HSE06 ΔSCF on r2SCAN geometries gives an O atom (neighbours In at 2.03 Å (which has 6 O), In at 2.06 Å (5 O), In at 2.16 Å (6 O)) in amorphous In-Ga-Zn oxide (In:Ga:Zn = 2:1:1) (defect-free, quenched sample 4) (remark: not checked against measurements; a learned potential made the glass) an E$_B$(O 1s) − ⟨E$_B$(O 1s, defect-free film)⟩ of -0.42 eV.